Task: estimate the revTPSS result for an atomically thin sheet of Re₃Te₂Se₂Br (ε_biax = +1.5% in plane).
Answer: calculated band-gap energy 1.04 eV

Q: What does PBE give for trigonal InAlP₂ [#156] (-0.5% (0001) biaxial strain) (remark: without LO-TO splitting)?
A: The highest Γ-point phonon frequency is 424 cm-1.